InGaZnO4 quenched into the amorphous state at 3 K ps⁻¹, Zn atom (bonded to 4 O at 1.97 to 2.05 Å), sample 3, generated by quenching, no defect introduced by r2SCAN meta-GGA (remark: such values missed their lab check; a learned potential made the glass) => ⁶⁷Zn quadrupole coupling constant (C_Q) -17.2 MHz, ηQ 0.71
Ru(0001) + 4.0 N/nm² (adsorbed on the bare surface), reaction 1/2 N2(g) → N(surface), 0.76 nm² supercell by rev-vdW-DF2//r2SCAN+rVV10 (remark: r2SCAN+rVV10 missed its lab check) => integral reaction energy at this coverage, averaged from zero coverage -1.10 eV, mean energy of reaction for raising the coverage from 1.3 per nm² to this value -1.02 eV
CO adsorbed on Mo/N-terminated β-Mo2N(001) by r2SCAN+rVV10//rev-vdW-DF2 (remark: the same calculation in rev-vdW-DF2 missed its lab check) => E_ads (negative if bound) -2.15 eV, formation energy referenced to gas-phase CH4, H2O and H2 0.92 eV
dissociation of adsorbed HCHO into adsorbed CH2 and O on the Ni/Si-terminated NiSi(111) surface by rev-vdW-DF2 (remark: not checked against measurements) => reaction energy for separately adsorbed reactants and products -1.08 eV
otherwise Cl-terminated Si(001)-(2×1), reaction Cl* + H* → HCl(g) (recombinative desorption) at the two atoms of one dimer (Si-Cl and Ge-H), 2.36 nm² supercell by HSE06-D3(BJ)//r2SCAN+rVV10 (remark: not checked against measurements) => reaction energy with products at infinite separation 2.60 eV, E_rxn, adsorbed final state, no desorption 1.95 eV, product desorption energy 0.65 eV
bond-breaking step MoOCl4* → MoOCl3* + Cl* on oxygen-precovered molybdenum (321), 10.8 O nm⁻², supercell area of 1.11 nm² by rev-vdW-DF2 (remark: the barrier may be too high, as the path starts above the reactants' lowest state; the layer rearranges into a higher form than its reference, and a lower one may exist) => d(Mo–Cl) at the transition state for the bond being cleaved 3.05 Å, magnitude of the imaginary vibrational wavenumber at the saddle point, slab kept rigid 101 1/cm, total net Bader charge of the adsorbed species in the TS geometry -1.76 e, ZPE correction to the forward barrier -0.01 eV
reaction of [Cu(H2O)6]²⁺ with CH4N2S in water to give [Cu(CH4N2S)(H2O)5]²⁺ and H2O, ligand, in any protonation state: thiourea by r2SCAN-D4/SMD//B3LYP-D4 with 12 explicit outer waters (remark: the same calculation in ωB97M-V/SMD missed its lab check; the method's mean absolute error on like measurements is 1.9 log units; a structure keeps a stray imaginary mode) => decadic logarithm of the complexation constant at 25 °C 4.6
bare (100) face of TiN, F atom (in C4F6; bonded to C, and to Ti of the surface; one of 2 alike) of reacted octafluorocyclobutane (split into C4F6 (on Ti) and 2 × F (on Ti)), surface coverage 0.86 nm⁻² by r2SCAN on r2SCAN+rVV10 geometries (remark: other products may be lower) => initial-state Bader charge of F (no core hole) -0.69 e, Bader atomic charge q(F) in the core-hole final state, hole charge counted -0.01 e, adsorbate Bader electron gain in the core-hole state (overstates charge transfer) 0.62